Formula	Case	Functional	Remark	log10 of the rate constant (s⁻¹) for reaction from the adsorbed state at 100 °C	log10 of the rate constant (s⁻¹) for reaction from the adsorbed state at 200 °C	log10 of the rate constant (s⁻¹) for reaction from the adsorbed state at 300 °C	log10 of the rate constant (s⁻¹) for reaction from the adsorbed state at 400 °C
α-cristobalite SiO2(101) surface with 4.9 single silanol groups/nm²	reaction O-H* + SnMe(NMe2)3 → O-Sn(NMe2)3* + CH4 (first ligand exchange), 1.63 nm² cell	transition-state theory on r²SCAN+rVV10	this method missed its lab check on barriers; a barrierless path may exist	-4.4	-0.8	1.6	3.3